First-principles data

| Crystal | Symmetry | System | Theory | Result | experiment |
|---|---|---|---|---|---|
| PrNi2As2 (praseodymium nickel arsenide) | #139 | - | a learned potential, quasi-harmonic to first order, on a structure that the potential relaxed and DFT didn't | axial thermal expansivity (1/c)(dc/dT) at 300 K from an ML potential 11.4 ×10⁻⁶ K⁻¹ | - |
| Rb3PSe4 | R3c | - | r2SCAN | heat of formation -1.02 eV atom⁻¹ | - |
| YRhSi (yttrium rhodium silicide) | #62 | - | r2SCAN | theoretical band gap Eg 0.00 eV | - |
| Ba-Pt-Cd compound BaPt2Cd2 | #139 | wavelength: 633, thickness: 10 | PBEsol, for the best-conducting or the mean polarisation | ħω_p of the lowest plasmon (most conductive polarisation or polarisation average) 5.67 eV | - |
| ordered In0.5Ga0.5Se | #160 | - | r2SCAN+rVV10 | electron effective mass for density of states calculations 0.13 m₀; minimum directional electron effective mass 0.12 m₀; electron effective mass in the heaviest direction 0.14 m₀; vertical energy gap from the conduction band edge to the next band up 1.88 eV; valence-band DOS effective mass 0.70 m₀; lowest hole effective mass in any crystal direction 0.13 m₀ | - |
| CoSbTe | #14 | - | r2SCAN | density 8.16 g/cc; formation energy with respect to competing phases -20 meV per atom; cohesive energy 3.36 eV atom⁻¹; density of states at the Fermi level 0.21 per eV per atom | CoSbTe (marcasite type, Pnnm): density 8.11 g/cm³ (298 K, X-ray density) |
| Na-Au-Al compound NaAuAl | #62 | - | r2SCAN | net magnetization 0.00 μ_B/atom | - |
| RbB2F7 | #13 | - | r2SCAN+rVV10 | density 2.63 g/cc; formation energy with respect to competing phases 16 meV per atom; cohesive energy 5.13 eV atom⁻¹ | - |